1. BaIrSnGe (space group P4/nmm): r2SCAN density of states within about 0.2 eV of the Fermi level 0.365 states/eV per atom
2. Y4HfN5 (space group I4/m): HSE06 density of states within about 0.2 eV of the Fermi level 0.122 states/eV per atom
3. TiRuRhAl (space group F-43m), (110) facet, 4.3 Å film: WC density of states within about 0.2 eV of the Fermi level 0.729 states/eV per atom
4. VMoO5 (space group Cm), (010) surface, 5.6 Å film: PBEsol density of states within about 0.2 eV of the Fermi level 0.237 states/eV per atom
5. orthorhombic CoSe2 (space group Pnnm), (010) facet, 14.3 Å film: PBEsol density of states within about 0.2 eV of the Fermi level 0.483 states/eV per atom
6. La4AgAl (space group P4/mmm): LDA density of states within about 0.2 eV of the Fermi level 1.151 states/eV per atom
7. ZrVSb, (100) film, about 8 Å thick (on the ordered crystal's own axes), with As for the outermost Sb: r2SCAN (remark: doubtful: the cells may be in different spin or electronic states, so their differences needn't come from the stated change) density of states within about 0.2 eV of the Fermi level 0.549 states/eV per atom
8. Pd3Se (space group Cmcm), (100) facet, 3.8 Å film: optB88-vdW density of states within about 0.2 eV of the Fermi level 0.976 states/eV per atom
9. ScVB4, (11-20) film, about 8 Å thick, with Ti for the outermost Sc: PBEsol density of states within about 0.2 eV of the Fermi level 0.541 states/eV per atom
10. NbPdGa (space group I4mm), (110) surface, 12.3 Å film: HISS density of states within about 0.2 eV of the Fermi level 0.431 states/eV per atom
11. Ir7Rh3 (space group C2/m), (100) facet, 13.5 Å film: r2SCAN density of states within about 0.2 eV of the Fermi level 1.183 states/eV per atom
12. AgCu2, (11-20) film, about 8 Å thick ({211} on the underlying cubic axes), with Pt for the outermost Ag: HSE06 density of states within about 0.2 eV of the Fermi level 0.205 states/eV per atom
13. MnRhNiGa (space group F-43m), (110) surface, 4.2 Å film: PBEsol+SOC density of states within about 0.2 eV of the Fermi level 0.538 states/eV per atom, largest spin moment on one atom 3.855 μB, largest orbital moment on one atom, in size 0.019 μB
14. Y8C4Bi (space group C2/m), (110) facet, 6.9 Å film: optB88-vdW density of states within about 0.2 eV of the Fermi level 0.688 states/eV per atom
15. FePt4 (space group R-3m), (10-11) facet, 4.7 Å film: r2SCAN density of states within about 0.2 eV of the Fermi level 0.957 states/eV per atom, spin polarisation near the Fermi level -16.40 %, largest spin moment on one atom 3.496 μB
16. MnAgAl2 (space group P4/mmm): r2SCAN density of states within about 0.2 eV of the Fermi level 0.367 states/eV per atom, mean Fermi velocity 6.335 10⁵ m/s, spin polarisation near the Fermi level -12.66 %, largest spin moment on one atom 3.102 μB
17. Pd2CuSn4 (space group R-3m): r2SCAN density of states within about 0.2 eV of the Fermi level 0.351 states/eV per atom
18. AuInSn2 (space group R3m), (11-20) facet, 4.3 Å film: PBEsol (remark: doubtful) density of states within about 0.2 eV of the Fermi level 0.496 states/eV per atom
19. SrAg3Ga (space group I4mm), (100) facet, 4.7 Å film: HSE06 density of states within about 0.2 eV of the Fermi level 0.457 states/eV per atom
20. Ti2Pd2Ag (space group P4/mbm), (100) facet, 3.7 Å film: r²SCAN+D3(BJ)-ATM density of states within about 0.2 eV of the Fermi level 1.308 states/eV per atom
21. Pd2Se3 (space group Pbcn), (010) facet, 6.5 Å film: r2SCAN density of states within about 0.2 eV of the Fermi level 0.681 states/eV per atom
22. HfNi4P2 (space group P42/mnm), (001) facet, 8.8 Å film: PBEsol density of states within about 0.2 eV of the Fermi level 0.738 states/eV per atom
23. Ni5In (space group Cmmm), (100) surface, 7.3 Å film: PBEsol density of states within about 0.2 eV of the Fermi level 1.590 states/eV per atom, spin polarisation near the Fermi level -60.04 %, largest spin moment on one atom 0.509 μB
24. ordered Sr0.5Ca0.5Ag (space group P4/mmm), (110) facet, 8.0 Å film: HLE17 (remark: doubtful) density of states within about 0.2 eV of the Fermi level 0.783 states/eV per atom